With PBEsol on HSE06 geometries, we obtain for Li_Ga-V_N in gallium nitride (charge 0, spin 1/2, about Cs symmetry, nucleus: Ga with 4 N at 1.93 to 1.98 Å, 6.21 Å from the atom with the most spin) (remark: this charge is never the stable one) a quadrupole coupling eQVzz/h of ⁶⁹Ga of 9.19 MHz and a net spin on the atom (in its Voronoi cell) of 0.004 electrons.